B4Ce2Ir5 (space group Fmmm, #69)
functional: r²SCAN
plasma frequency: 2.23 eV
rms Fermi velocity: 2.27 ×10⁵ m/s
resistivity times mean free path: 27.7 ×10⁻¹⁶ Ω m²
lowest plasma frequency: 1.51 eV
highest plasma frequency: 3.01 eV
resistivity times mean free path along best axis: 18.7 ×10⁻¹⁶ Ω m²